{"compound": "Li3Ce3TiS8", "space_group": "R-3m", "method": "DFT-r2SCAN", "V/N [Å^3/atom]": 22.5}
{"compound": "Ca2NiCu", "space_group": "R3m", "method": "r²SCAN+rVV10", "ε2^inter(0.5 eV)": 53, "ε2^inter(0.75 eV)": 30, "ε2^inter(1 eV)": 21, "ε2^inter(1.25 eV)": 14, "ε2^inter(1.5 eV)": 11, "ε2^inter(2 eV)": 9.0}
{"compound": "4H-SnSe2", "space_group": "P63mc", "method": "r²SCAN+rVV10", "hole eff. mass (ab plane) [m_e]": 1.6, "effective hole mass along the crystallographic c axis [m_e]": 1.1}
{"compound": "Li3V2O4F2", "space_group": "P21/m", "method": "r²SCAN+U shifted to the HSE06 gap", "n∞": 2.04, "optical permittivity ε_opt": 4.15, "refractive index n (λ = 589 nm)": 2.73, "birefringence in the long-wavelength limit": 0.552, "optical anisotropy Δn (589 nm)": 1.594, "photon energy at which the direct absorption coefficient reaches 1 μm⁻¹ [eV]": 1.83}
{"compound": "LaHfCuAs3", "space_group": "P21/m", "method": "DFT-r2SCAN", "ε2^inter(0.5 eV)": 35, "ε2^inter(0.75 eV)": 19, "ε2^inter(1 eV)": 12, "ε2^inter(1.25 eV)": 10, "ε2^inter(1.5 eV)": 15, "ε2^inter(2 eV)": 12}
{"compound": "C16H13N3O5", "space_group": "P21", "method": "r²SCAN+rVV10", "E_hull [meV per atom]": 459, "crystal binding energy relative to isolated atoms [eV/atom]": 4.97, "ρ [g/cc]": 1.54}
{"compound": "Cs2Na2NpSe4", "space_group": "C2/m", "method": "r²SCAN+rVV10", "net magnetization [μB per atom]": 0.33}
{"compound": "SnF3", "space_group": "P-1", "method": "r²SCAN+rVV10", "Bader partial charge averaged over Sn sites [e]": 2.26, "Bader partial charge averaged over F sites [e]": -0.75}